According to r²SCAN, PbTa2V2O11 (R-3m) has a ratio of bulk modulus to shear modulus of 2.56, a longitudinal sound velocity v_L of 5.29 km s⁻¹, a S-wave velocity V_S of 2.68 km s⁻¹, an average elastic wave velocity v_m of 3.00 km s⁻¹, a θ_Debye of 362 K and a minimum lattice thermal conductivity κ_min of 0.97 W/(m·K). At the r²SCAN level, Ba5MgIn2 (I4/mcm) shows a closest In–In contact distance of 3.14 Å, a closest Ba–In contact distance of 3.63 Å and a closest Ba–Mg contact distance of 4.02 Å. At the r²SCAN level, Sc5Ga (Cm) shows an atomic volume of 22.9 Å³ per atom. According to r²SCAN, MgNiRuGe (F-43m) has a real part ε_1 of the complex permittivity for 633 nm light of 0.16 and an ε_2 at 633 nm of 19. According to r²SCAN, Y2AgIn (Fm-3m) has a shear modulus G of 33.0 GPa, an E-modulus of 85.2 GPa, a Poisson's ratio σ of 0.29, a volumetric mass density of 6.54 g/cm³, a bulk modulus B of 68.1 GPa and a Ranganathan–Ostoja-Starzewski anisotropy index of 0.30. According to HSE06, HgPtAsO6 (P-31c) has a highest Pt on-site moment magnitude within atom-centered spheres of 0.25 μB and a highest O on-site moment magnitude within atom-centered spheres of 0.11 μB. At the r2SCAN+rVV10 level, C7H14CdN2O11P2 (P-1) shows an energy above the convex hull of 146 meV atom⁻¹, a crystal binding energy relative to isolated atoms of 4.61 eV per atom and a volumetric mass density of 2.37 g/cm³. At the r²SCAN level, MgCuAu3 (C2/c) shows a N(E_F) of 0.27 per eV per atom.